Ag2IrO4 [C2/m] by r²SCAN+DMFT at 600 K (remark: with mostly assumed scattering) → κ<sub>el</sub> (DMFT, PM phase, T = 600 K) 7.6 W/m-K, S²σ (paramagnetic, DMFT, T = 600 K) 0.0 μW/(cm K²)
Mn<sub>2</sub>W<sub>3</sub> [P4/mmm, no. 123], double counting: fixed, bands: r2scan, kelvin: 600 by r²SCAN+DMFT at 600 K with a fixed double counting (remark: with mostly assumed scattering) → κ<sub>el</sub> (DMFT, PM phase, T = 600 K) 45.6 W/m-K
CoZrSi [Pnma, no. 62] by r²SCAN+DMFT at 600 K with a fixed double counting (remark: with mostly assumed scattering) → κ<sub>el</sub> (DMFT, PM phase, T = 600 K) 12.1 W/m-K
MnTi<sub>3</sub> [Fm-3m, no. 225], double counting: fixed, bands: r2scan, kelvin: 600 by r²SCAN+DMFT at 600 K with a fixed double counting (remark: with mostly assumed scattering) → κ<sub>el</sub> (DMFT, PM phase, T = 600 K) 39.6 W/m-K
Co<sub>9</sub>Sc<sub>2</sub>Th [R-3m, no. 166] by r²SCAN+DMFT at 600 K with a fixed double counting (remark: with mostly assumed scattering) → κ<sub>el</sub> (DMFT, PM phase, T = 600 K) 17.6 W/m-K
Mn<sub>2</sub>Ta<sub>3</sub> [P4/mmm, no. 123] by r²SCAN+DMFT at 600 K with a fixed double counting (remark: with mostly assumed scattering) → κ<sub>el</sub> (DMFT, PM phase, T = 600 K) 42.3 W/m-K
Os3CoNd2 [R-3m] by r²SCAN+DMFT at 600 K with a fixed double counting (remark: with mostly assumed scattering) → κ<sub>el</sub> (DMFT, PM phase, T = 600 K) 29.0 W/m-K
tetragonal Mn<sub>2</sub>B by r²SCAN+DMFT at 600 K with a fixed double counting (remark: with mostly assumed scattering) → κ<sub>el</sub> (DMFT, PM phase, T = 600 K) 35.8 W/m-K
MnTi<sub>3</sub>B<sub>4</sub> [Pmmm, no. 47] by r²SCAN+DMFT at 600 K with a fixed double counting (remark: with mostly assumed scattering) → κ<sub>el</sub> (DMFT, PM phase, T = 600 K) 27.3 W/m-K
post-perovskite RhCaO<sub>3</sub> by r²SCAN+DMFT at 600 K (remark: with mostly assumed scattering) → κ<sub>el</sub> (DMFT, PM phase, T = 600 K) 2.9 W/m-K
Co<sub>3</sub>MoTi<sub>4</sub> [P4/mmm, no. 123], double counting: fixed, bands: r2scan, kelvin: 600 by r²SCAN+DMFT at 600 K with a fixed double counting (remark: with mostly assumed scattering) → κ<sub>el</sub> (DMFT, PM phase, T = 600 K) 25.7 W/m-K
DyZr3Ir2 [Pmc21] by r²SCAN+DMFT at 600 K with a fixed double counting (remark: with mostly assumed scattering) → κ<sub>el</sub> (DMFT, PM phase, T = 600 K) 19.2 W/m-K